Calculated properties

With rev-vdW-DF2 with HSE06 band edges, we obtain for interstitial Cr in 2H-WS2 in P63/mmc (with the pure elements as reservoirs) (remark: a lower state may be missing; not checked against measurements) an E_form (E_F at midgap) of 2.23 eV and a stable charge state q at midgap E_F of 1 e.
With r²SCAN, we obtain for an O atom (of a hydroxyl; neighbours In at 2.20 Å (which has 4 O), In at 2.24 Å (6 O), In at 2.27 Å (5 O); H at 1.007 Å; 1.01 Å from the defect) at interstitial H (charge -1; as a hydroxyl; nearest metals Zn at 2.3 Å, In at 2.5 Å, In at 2.6 Å, In at 2.8 Å and In at 2.8 Å) in amorphous In-Zn oxide (In:Zn = 1:1) (remark: not checked against measurements; a learned potential made the glass; metals trap two of the electrons, and in HSE06 such forms are almost never as stable as charge +1; includes a lasting rearrangement of the glass; without the cell's charged background, about 0.2 eV higher per unit of positive charge; with the core hole its sign may differ) an initial-state ΔBE(O 1s) vs. the O mean in the defect-free film of 0.54 eV and an O 1s BE shift (initial state only, same atom, defective minus pristine) of 0.29 eV.
With ωB97M(2)//PBE0-D3(BJ), we obtain for the gas-phase reaction NbCl4 → NbCl3 + Cl (remark: not checked against measurements) a bond strength as the dissociation enthalpy at T = 298 K of 399.4 kJ/mol.
With rev-vdW-DF2, we obtain for adsorbed CH3C(CH)OH on Ir(111) (remark: this method missed its lab check; some starts fell apart, so it may be short-lived) a ΔE_form with CH4, H2O and H2 gases as the energy reference of 2.22 eV.